Computed values

With r2SCAN meta-GGA, we obtain for potassium in an interstitial position in non-crystalline zirconium-oxygen (33.3 at.% Zr and 66.7 at.% O) (mean of the individual site values) (remark: the same calculation in HSE06 failed its lab check; a learned potential made the glass) a (0/+1) thermodynamic transition level above the valence band edge of 3.58 eV.